Tm13In2 (P-1) by r²SCAN => mean atomic volume 29 Å3/atom
LaSnO (Cmcm) by r²SCAN => mean atomic volume 24 Å3/atom